An O atom (bonded to 3 In at 2.06 to 2.13 Å) in amorphous InGaZnO4 quenched at 3 K/ps (defect-free quenched configuration #4) was studied in r²SCAN with semicore states (remark: such values missed their lab check; a learned potential made the glass), where its ¹⁷O QCC (C_Q) equals 3.91 MHz.